Computed values

crystal & symmetry & system & theory & remark & result \\
\hline
one Ru atom adsorbed on the Cu(100) slab with an applied equibiaxial tensile strain of 1.5% & - & - & r2SCAN+rVV10 & - & nearest-neighbour distance to Cu at the saddle point for the most facile hop 2.35 Å; elevation above the unadsorbed surface's outermost atom at the activated state of the easiest hop 1.74 Å; Bader charge at the saddle point of the lowest-barrier hop 0.07 e; adatom spin moment magnitude (Hirshfeld) at the lowest-barrier hopping saddle point 2.60 Bohr magnetons \\
additional Ca atom in organosilicate glass (SiCOH) with a 25% fraction of CH$_2$ bridging groups & - & +2 charge state, Fermi level at the middle of the gap, averaged over supercells using the most stable site in each & DD-PBE0 on r2SCAN geometries & not checked against measurements; the glass is a bond-switching model & E$_{sol}$ vs. isolated Ca atom -3.14 eV \\
α-Al$_2$O$_3$ & - & phosphorus at the oxygen position (P$_\text{O}$), 1×10²⁰ cm⁻³ defects in the +5 charge state, P displaced on relaxation into an interstitial–vacancy-like pair, without phonon–carrier scattering & HSE06 (partly with r2SCAN force constants) + T-matrix and Boltzmann transport & the same calculation in r2SCAN missed its lab check on dopants that give free carriers; the defect's scattering is probably a little low & in-plane (⊥ c) lattice thermal conductivity at 300 K 22.3 W/mK; c-axis lattice thermal conductivity κ$_L$ at 300 K 23.4 W/mK \\
Mo(110), with half a layer of O in threefold hollows (2×1) & - & C atom (bonded to 2 H and 2 C; one of 2 alike) of intact adsorbed BuNH2, coverage 0.89 per nm² & PBEsol ΔSCF on r2SCAN+rVV10 geometries & its lab check passed, but had no case like this; the hole is probably overscreened in this small cell & C 1s core-electron binding energy (CEBE) from E$_F$ on a scale anchored to one measured line 285.08 eV \\
a single Ru adatom on one layer of pseudomorphic Pd on W(110) & - & - & r2SCAN+rVV10 & the added element's arrangement is assumed & nearest-neighbour distance to Pd at the saddle point for the most facile hop 2.51 Å; elevation above the unadsorbed surface's outermost atom at the activated state of the easiest hop 2.05 Å; Bader charge at the saddle point of the lowest-barrier hop 0.14 e; adatom spin moment magnitude (Hirshfeld) at the lowest-barrier hopping saddle point 2.87 Bohr magnetons \\
Σ3 (111)[1-10] symmetric tilt grain boundary in CsCl-type RuAl & - & - & PBEsol + Landauer transport & the same calculation in r2SCAN missed its lab check on pure metals' clean boundaries & AR 1.49 fΩ m²; mean electron reflection probability 67.4 %; areal Landauer conductance 0.4509 ×10¹⁵ S/m² \\
InGaZnO$_4$ in the amorphous state & - & In atom (bonded to 5 O; 3.24 Å from the defect) at interstitial H (charge +1; as a hydroxyl; nearest metals Ga at 2.4 Å, Zn at 2.5 Å, Zn at 2.7 Å, Zn at 2.8 Å and Ga at 3.0 Å) & DFT-r2SCAN & not checked against measurements; a learned potential made the glass; without the cell's charged background, about 0.2 eV higher per unit of positive charge; with the core hole its sign may differ & initial-state In 1s core-level binding energy shift relative to the In average in the defect-free film 0.05 eV; In 1s binding energy shift in the initial-state approximation, relative to the same atom without the defect 0.08 eV \\
amorphous In-Ga-Zn oxide (In:Ga:Zn = 3:1:2) & - & Ga atom (bonded to 4 O at 1.80 to 1.88 Å), defect-free, quenched sample 5 & LAK on r2SCAN geometries & such values missed their lab check; a learned potential made the glass & NQCC C_Q for Ga-71 15.4 MHz \\
loss of H⁻ on electron attachment to an isolated CF$_3$CF=CHF molecule to leave neutral CF$_3$CFCF & - & parent molecule: (Z)-1,2,3,3,3-pentafluoropropene & PBE0-D3(BJ)//ωB97X-D3(BJ) & not checked against measurements & thermochemical threshold at 0 K 4.21 eV \\
CdS & P63mc & inversion domain boundary of the type IDB* on (11-20) & LDA on r2SCAN geometries & not checked against measurements & planar fault energy 144 mJ/m² \\
the gas-phase dissociative ionization e⁻ + NbMe4 → NbMe3⁺ + CH3 + 2 e⁻ & - & - & r2SCAN-D4//ωB97X-D3(BJ) & not checked against measurements & thermochemical threshold at 0 K 9.00 eV \\
TiO$_2$ (rutile phase, 8-f.u. supercell, 3 Ti replaced with Ge) & - & one quasirandom arrangement, vanishing stress tensor, sp. gr. C2/m & r2SCAN+rVV10 & not checked against measurements & O-projected weight of the valence band edge 0.99; Ti contribution to the conduction band minimum 0.84; O contribution to the conduction band minimum 0.09; Ge contribution to the conduction band minimum 0.07 \\